Computed values

formula & space group & functional & formation energy per atom [eV/atom] \\
\hline
GaInTe2 & No. 156 & r²SCAN+rVV10 & -0.40 \\